Simulation summary

With PBEsol at r2SCAN's lattice, we obtain for the N$_{\mathrm{O}}$–H$_{\mathrm{i}}$ center in α-quartz SiO$_2$ (P3$_2$21, trigonal) (charge +1, C1 symmetry, local vibrational mode: the only one, mainly a stretch of N-H) a harmonic vibrational frequency of 3212 1/cm.